Within LAK on r2SCAN geometries, an In atom (bonded to 6 O; 3.59 Å from the defect) at interstitial H (charge -1; as H on metal; nearest metals Ga at 1.6 Å, Ga at 2.3 Å, In at 2.5 Å, Ga at 3.0 Å and Ga at 3.2 Å) in InGaZnO$_4$ (amorphous, quench rate = 270 K/ps) (remark: such values missed their lab check, which had only other elements; a learned potential made the glass; usually not the lowest form at this charge) is found to have a ¹¹⁵In nuclear quadrupole coupling constant (C_Q) of -42 MHz.